Ca2CdNiO6 (P4/mmm), on the lattice of Ca2CuNiO6; DFT-PBEsol; average distance from each atom to its closest neighbor 1.959 angstrom; mean distance between the cadmium site and the 6 closest atoms 1.914 angstrom
Nb3Ta3PtAl (R3), +2.25% biaxial strain in the (0001) plane, other dimensions held; DFT (r2SCAN); average distance from each atom to its closest neighbor 2.684 angstrom; shortest Pt–neighbor distance in the first coordination shell 2.897 angstrom; maximum first-shell Pt–neighbour separation r_max 2.954 angstrom
Co2Cu (P-3m1), +3% biaxial strain in the (0001) plane, other dimensions held; DFT-PBEsol; average distance from each atom to its closest neighbor 2.447 angstrom; shortest Co–neighbor distance in the first coordination shell 2.402 angstrom; maximum first-shell Co–neighbour separation r_max 2.563 angstrom
Ba2CaTi3O9 (Amm2), +1.5% biaxial strain in the (001) plane, other dimensions held; DFT-PBE; average distance from each atom to its closest neighbor 2.041 angstrom; shortest O–neighbor distance in the first coordination shell 1.829 angstrom; maximum first-shell O–neighbour separation r_max 2.021 angstrom
Pb3ZnSe4 (R-3m), on the lattice of Pb3ZnS4; DFT-PBE; average distance from each atom to its closest neighbor 2.857 angstrom; mean distance between the selenium site and the 6 closest atoms 2.899 angstrom
Ta2W3N5 (Cm), +3% biaxial strain in the (010) plane, other dimensions held; DFT (r2SCAN); average distance from each atom to its closest neighbor 2.238 angstrom; shortest Ta–neighbor distance in the first coordination shell 2.236 angstrom; maximum first-shell Ta–neighbour separation r_max 2.289 angstrom
low kalsilite (KAlSiO4), -3% biaxial strain in the (11-20) plane, other dimensions held; DFT-PBEsol; average distance from each atom to its closest neighbor 1.802 angstrom; shortest K–neighbor distance in the first coordination shell 2.812 angstrom; maximum first-shell K–neighbour separation r_max 2.936 angstrom
SnGe8Si (Cm), +3% biaxial strain in the (001) plane, other dimensions held; DFT-PBEsol; average distance from each atom to its closest neighbor 2.492 angstrom; shortest Sn–neighbor distance in the first coordination shell 2.635 angstrom; maximum first-shell Sn–neighbour separation r_max 2.691 angstrom